When Gd₂SCl₄ in C2/c, no. 15 (evaluated at temperature T = 300 K) is calculated with DFT (r2SCAN), the cubic anharmonic force as a percentage of the harmonic force at classical thermal displacements is 18, the percent 4-phonon contribution to τ⁻¹ of heat-carrying phonons is 16 and the percentage contribution of tunneling to thermal conductivity is 20. When VAlGd₃S₇ in P6₃, no. 173 (evaluated at temperature T = 300 K) is calculated with DFT (r2SCAN), the cubic anharmonic force as a percentage of the harmonic force at classical thermal displacements is 17, the percent 4-phonon contribution to τ⁻¹ of heat-carrying phonons is 5 and the percentage contribution of tunneling to thermal conductivity is 9.